Formula	Symmetry	System	Theory	Remark	Highest optical phonon frequency at Γ [1/cm]
Sc2InN3	Immm	+6.75% shear strain between [100] and [010]	DFT-LDA	without LO-TO splitting	562